According to PBEsol on r²SCAN geometries, Al-site Hf (Hf_Al) in copper dialuminide (I4/mcm, No. 140) (rich limits set by the pure elements or spontaneous vacancies, ignoring other compounds) (remark: not checked against measurements) has a defect formation energy of dissolved Hf, Cu-rich chemical potentials, bulk Hf reference of -0.55 eV and a defect formation energy of dissolved Hf, Al-rich chemical potentials, bulk Hf reference of -0.29 eV.

At the r²SCAN+rVV10//rev-vdW-DF2 level, layer of Al adatoms on the (10-15) surface of Ru (1.35 nm² cell) (remark: not checked against measurements; lies above a mixture of thinner and denser layers in rev-vdW-DF2) shows an adsorbate formation energy averaged over the layer, 8.9 nm⁻², taking Al(s) as the zero of energy for Al of -1.72 eV.

At the LAK on r²SCAN geometries level, an In atom (bonded to 5 O and 1 H; to 6 O without the defect; 2.30 Å from the defect) at an O vacancy holding one H (charge +1; as H on metal; the missing O was bonded to 2 In, 1 Ga and 1 Zn; nearest metals Ga at 1.8 Å, In at 2.2 Å, In at 2.3 Å, Zn at 2.4 Å and In at 3.6 Å) in a-InGaZnO4 (cooling rate 270 K/ps) (remark: such values missed their lab check, which had only other elements; a learned potential made the glass) shows a C_Q(¹¹⁵In) of 211 MHz.

At the r²SCAN with half a core hole level, an O atom (neighbours Ga at 1.84 Å (which has 4 O), Zn at 2.00 Å (4 O), Zn at 2.03 Å (4 O), Zn at 2.04 Å (5 O)) in amorphous 1:3:6 indium-gallium-zinc oxide (defect-free, quenched sample 1, 1 eV broadening, energy scale calibrated to ZnO's measured peak) (remark: such values missed their lab check; a learned potential made the glass) shows an onset energy of the oxygen K-edge NEXAFS spectrum at the 0.25 Mb level of 532.61 eV, an O K-edge XAS centroid (528–548 eV) of 539.11 eV, an oxygen K-edge absorption peak energy (1st of 2 peaks) of 537.2 eV and an energy of the 2nd of 2 peaks in the O K-edge XANES of 538.9 eV.

According to transition-state theory on optB88-vdW//r²SCAN+rVV10, the reaction [C8H20NSi]* + HfCp(NMe2)3 → NMe2* + [C8H20NSi]Hf(C5H5)(NMe2)2* (HfCp(NMe2)3 = (cyclopentadienyl)tris(dimethylamido)hafnium) at a full inhibitor layer of butyl(dimethylamino)dimethylsilane (bound by SiMe2(nBu)(NMe2) → SiC8H20N* + ½ H2; 2.0 per nm²), less one molecule per cell, on clean W(110) (1.48 nm² cell, gas at 10 Pa) (remark: not checked against measurements; with estimated vibrations) has a log10 of the rate constant from the adsorbed state in s⁻¹ at 250 °C of -13.2.

According to rev-vdW-DF2, solid Al2(C7H16NO2)2(Me)4 (C7H16NO2 has SMILES COCCNCC(C)(C)[O-]) (molecular crystal, space group P-1, 2 formula units per primitive cell) has a density of 1.125 g/cm^3.

At the r²SCAN+rVV10 level, a shorted capacitor of wurtzite Al0.67Sc0.33N (0001) between MoO2-ended SrMoO3(001) electrodes (8 cation planes thick, ordered alloy with zigzag chains of the rarer cation, cubic perovskite SrMoO3 strained to fit the film, single domain, polarity named as it started, planes counted from the interface that the polarization points away from) (remark: not checked against measurements; the film didn't stay uniform, so its phase and any polarization are only the starting ones; an electrode reconstructed; an interface reacted) shows a mean net Bader charge on the cations of cation layer 1 of 2.24 e, a mean net Bader charge on the cations of cation layer 2 of 2.23 e, a mean net Bader charge on the cations of cation layer 3 of 2.22 e, a mean net Bader charge on the cations of cation layer 4 of 2.23 e, a mean net Bader charge on the cations of cation layer 5 of 2.23 e and a mean net Bader charge on the cations of cation layer 6 of 2.22 e.

According to transition-state theory on optB88-vdW//r²SCAN+rVV10, the reaction [C5H7O2]* + HfCl4 → Cl* + [C5H7O2]HfCl3* at a full inhibitor layer of acetylacetone (enol) (bound by Hacac + OH* → C5H7O2* + H2O; 2.8 per nm²) on Cu2O(100) with 5.6 bridging OH per nm² (a model of copper's native oxide) (1.43 nm² cell, gas at 10 Pa) (remark: not checked against measurements; a product has no bond to the surface, and might desorb; from a constrained structure, not a true saddle; other bonds change too; with estimated vibrations) has a log10 of the reverse rate constant in s⁻¹ at 250 °C of 1.7.

At the rev-vdW-DF2 level, CH3CH(CH2)CH3 ligand detachment from Sc(CH3CH(CH2)CH3)Cl2* to give ScCl2* and CH3CH(CH2)CH3* on the Al/Sc termination of Al3Sc(111) (remark: an earlier saddle may be higher) shows a Sc-C separation at the saddle point for the dissociating bond of 3.00 Å, a magnitude of the imaginary vibrational wavenumber at the saddle point, slab kept rigid of 36 1/cm, a net Bader charge of the adsorbate at the transition state of -0.74 e and a ZPE correction to the forward barrier of -0.01 eV.

At the ωB97M-V//r²SCAN+rVV10 level, the reaction O-H* + SiH3(NSi2H6) → O-SiH3* + disilazane (first ligand exchange) on amorphous SiO2 with 4.1 OH/nm² (1.45 nm² cell) (remark: r2SCAN+rVV10 missed its lab check on barriers; one patch of a glass that a learned potential made) shows an activation energy with respect to the adsorbed reactant of 0.66 eV, an ETS relative to separated reactants of -0.07 eV, a ΔE‡_rev (adsorbed products) of 1.03 eV and an overall energy barrier including desorption (largest rise from any state to a later one) of 0.66 eV.

At the r2SCAN level, Cr in an interstitial position (Cr_i) in sinoite (disilicon dinitride oxide) shows a d_min(Cr–O), q = +2 of 2.10 Å and a d_min(Cr–N), q = -2 of 2.01 Å.

At the PBE0-D3(BJ)//ωB97X-D3(BJ) level, the gas-phase DEA reaction CFCl2I + e⁻ → CFCl2⁻ + I (remark: not checked against measurements) shows a thermochemical threshold at 0 K of -0.06 eV.

According to a mean-field microkinetic model on RPBE//rev-vdW-DF2 (worse than guessing on published processes), thermal ALD of RhAl on Al/Rh-terminated RhAl(110) from [RhCl(PF3)2]2, then Al(N(CH3)2)3, then H2 (doses: 10 Pa for 2 s then 100 Pa for 10 s then 100 Pa for 10 s, with 5 s purges) (remark: this model missed its lab check; growth from the precursor alone may be false; self-limited growth; the amount may depend on the film's assumed reach) has a net Al growth per cycle at 400 °C of 25 atoms/nm² and a net Rh growth per cycle at 400 °C of 27 atoms/nm².

According to r2SCAN, a Si dangling bond (backed by three O) with added F near the interface of SiO2 on Si(001) (model 4) (3.3 Å into the amorphous SiO2 from interface 1) (remark: one site in one model; its depth differs with its charge; the site was built around H, so may be tight; a lower structure may be missing; not checked against measurements) has a passivation energy E_pass vs. molecular F2 (EF = Ev + Eg/2 of Si, exothermic if negative) of -6.10 eV and a HF passivation energy E_pass with 1/2 H2 evolved (EF = Ev + Eg/2 of Si, exothermic if negative) of -3.28 eV.

At the HSE06 level, Sr on Y's site in cubic Y2O3 (Ia-3) (on the 8a site with 6 O neighbours at a mean 2.28 Å) (remark: a lower state may be missing; the carriers may be the host's own; a charge may not be stable; the host's gap may be too narrow; not checked against measurements) shows a (+/0) level relative to the valence band maximum of 0.21 eV and a (+/0) level's depth below the conduction band minimum of 5.44 eV.

At the r²SCAN+rVV10 level, AlCl3 on an amorphous Al2O3 film surface with [OH] = 7.2 nm⁻² (coverage 0.90 per nm², intact) (remark: one small patch, and a learned potential made the glass; the surface is metastable, as it has a lower form; a bond of the surface opens) shows a shortest bond from adsorbate Al to surface O of 1.80 Å, a minimum H-bond length, surface O-H···Cl (H···acceptor distance) of 2.37 Å and a largest Al-Cl bond length change, adsorbed minus free molecule of 0.079 Å.

At the r²SCAN+rVV10 + transition-state theory with a kT/h prefactor level, O vacancy near the amorphous Al2O3/amorphous InGaZn4O7 interface (6.4 Å into the amorphous InGaZn4O7 from interface 1, total charge 0, reaction: the O vacancy + H2 → 2 H on its cations) (remark: one path at one site in one model; not checked against measurements) shows a decadic logarithm of the forward rate constant in 1/s, corrected for zero-point energy, at 125 °C of 2.4, a decadic logarithm of the forward rate constant in 1/s, corrected for zero-point energy, at 400 °C of 6.9, a log10 of the reverse-reaction rate per second with zero-point vibrational energy correction, 125 °C of -1.3 and a log10 of the reverse-reaction rate per second with zero-point vibrational energy correction, 400 °C of 4.7.

At the DLPNO-CCSD(T)/CBS//B3LYP-D4 plus ωB97M-V/SMD solvation with no outer waters and a literature proton hydration energy level, the aqueous-phase reaction C4H4O4 = C4H3O4⁻ + H⁺ (ligand, in any protonation state: maleate) (remark: the same calculation in ωB97M-V/SMD missed its lab check; the method's mean absolute error on like measurements is 3.2 log units) shows an ionisation constant pKa at 25 °C of 5.2.

At the r2SCAN level, a free-standing (110) nanofilm (thickness 3.04 nm) of nickel monoaluminide (Pm-3m, No. 221) (15 atomic layers, with 8.6 H atoms/nm² adsorbed in an ordered layer on the top face, 300 K, current along [001], by projection on atomic spheres) shows a fraction of the ballistic conductance carried by layer 12 from the top (Al/Ni) of 6.7 %, a fraction of the ballistic conductance carried by layer 13 from the top (Al/Ni) of 7.1 %, a fraction of the ballistic conductance carried by layer 14 from the top (Al/Ni) of 7.2 % and a fraction of the ballistic conductance carried by layer 15 from the top (Al/Ni) of 8.8 %.

According to r²SCAN on r²SCAN+rVV10 geometries, the reaction Si-C + CH3OH → Si-OCH3 + H-C of one molecule with one Si-C bond in non-crystalline SiCN hydrogenated to 39 at.% H (cell formula Si36N22C28H54) (at one 1.89 Å bond picked as typical, with the attacked Si bonded to 3 N and 1 C, and the leaving C to 2 H and 2 Si at angles of 107°, 110° and 115° to the bond) (remark: not checked against measurements; the glass is a bond-switching model) has an energy of the unreacted molecule adjacent to the bond vs. the isolated molecule and guest-free glass of -0.27 eV.

According to LAK on r²SCAN geometries, an In atom (neighbours O at 2.03, 2.06, 2.10 and 2.16 Å; nearest metal Ga at 3.19 Å; 4.99 Å from the defect) at an O vacancy (charge +1; the missing O was bonded to 1 In and 2 Ga; nearest metals In at 1.9 Å, Ga at 1.9 Å, Ga at 2.3 Å, Ga at 3.1 Å and Ga at 3.7 Å) in a-In-Ga-O (cation ratio In:Ga = 1:2) (remark: a learned potential made the glass; this form is never the stable one in HSE06) has a s-projected atomic spin population (PAW sphere) of 0.003 electrons, a spin-up minus spin-down p occupancy of the atom's PAW sphere of 0.003 electrons and a l = 2 spin population in the atom's PAW augmentation sphere of 0.001 electrons.

At the HSE06 on r²SCAN geometries level, Mg-substituted GaN (P63mc, Ga-site dopant fraction 2.08%, dopant density 9.2×10²⁰ cm⁻³) (periodic array of neutral dopants, at the undoped r2SCAN lattice, no spin-orbit coupling) (remark: not checked against measurements) shows a depth of the Fermi level below the VBM of 0.136 eV and a conduction band minimum relative to the Fermi level of 3.311 eV.

At the ωB97M-V//ωB97X-D3(BJ) level, the dissociation of GaH3⁻ into GaH2⁻ and H in the gas phase (remark: not checked against measurements) shows a 0 K dissociation energy of 2.47 eV.

According to B3LYP-D4/C-PCM with no outer waters, [MoO2(OH)2(H2O)] in aqueous solution (distorted trigonal bipyramidal, singlet) has a highest normal-mode frequency (harmonic) of 3829 1/cm.